rSCAN run on CoIrGe2 in P21, monoclinic (remark: doubtful: it includes the strain energy of another functional's geometry) finished: enthalpy of formation = -0.11 eV atom⁻¹
r²SCAN run on Ba3Sr3Zn2CdIn3 in Imm2, orthorhombic finished: crystallographic density Dx = 5.018 g/cm3, mean NN distance = 3.540 angstrom, length of lattice vector a = 5.819 angstrom, lattice parameter b = 17.42 angstrom, lattice constant c = 8.244 angstrom, In-site bond length averaged over the 8 nearest neighbours = 3.563 angstrom
PET-OMat-S (machine-learned potential) run on Co6PtNi2 in P-3m1 finished: lowest optical phonon frequency at Γ (imaginary shown as negative) = 44.88 cm-1
HSE06+D3(BJ) run on HfZr2Se6 in P-31c, trigonal, +1% biaxial strain parallel to (0001) finished: theoretical band gap Eg = 1.06 eV